We ran DFT-r2SCAN on an O atom (bonded to 3 In and 1 Zn; 3.46 Å from the defect) at an O vacancy (charge 0; the missing O was bonded to 1 In, 1 Ga and 2 Zn; nearest metals Ga at 1.6 Å, Zn at 1.9 Å, Zn at 2.5 Å, In at 2.5 Å and Ga at 3.5 Å) in InGaZnO4 quenched into the amorphous state at 3 K ps⁻¹ (remark: such values missed their lab check; a learned potential made the glass; the sign means little, as η is near 1) and found that its ¹⁷O NMR quadrupolar coupling parameter C_Q is 2.09 MHz and its ηQ is 0.95.